Computed values

Crystal & Symmetry & Case & Method & Result \\
\hline
NaNdSe2 & #166 & - & HSE06 & calculated bandgap 2.52 eV \\
spinel magnesium orthosilicate & - & H(O), on 1 of 32 sublattice sites & r²SCAN+rVV10 & net spin magnetic moment per cell 1 Bohr magnetons; largest on-site spin moment 0.046 Bohr magnetons \\